alpha-Hg2MoO4 / rev-vdW-DF2 / lattice constant a: 8.805 Å / lattice constant b: 11.71 Å / lattice constant c: 4.940 Å / density: 8.056 g/cm³ / mean distance to the nearest neighbour: 1.923 Å / β of the conventional cell: 114.7 °
Bi1 Sb1 Te3, In on the Bi site in a sheet, 1 of 4 replaced / GGA-PBE / lattice constant a: 4.358 Å / lattice constant b: 7.536 Å / height between the outermost atoms: 7.522 Å / mean distance from the doped site to its 6 nearest neighbours: 3.066 Å / change in area per atom: -0.719 %